Computed values

[WC] orthorhombic AuTe2Cl in Cmcm, external pressure of 2 GPa (remark: doubtful): density of electronic states g(E) within roughly 0.2 eV on either side of the Fermi level = 0.093 states/eV per atom
[optB88-vdW] WC-type NbN in P-6m2: density of electronic states g(E) within roughly 0.2 eV on either side of the Fermi level = 0.120 states/eV per atom
[LDA] Si in Pm-3m, at 2.5 GPa: density of electronic states g(E) within roughly 0.2 eV on either side of the Fermi level = 0.418 states/eV per atom, mean carrier speed at the Fermi energy = 13.19 10⁵ m/s
[r²SCAN+rVV10] tetragonal HfFe2SrO6 in P4/mmm: density of electronic states g(E) within roughly 0.2 eV on either side of the Fermi level = 0.459 states/eV per atom, spin polarization near the Fermi level = -58.07 %, largest atomic spin magnetic moment = 3.017 Bohr magnetons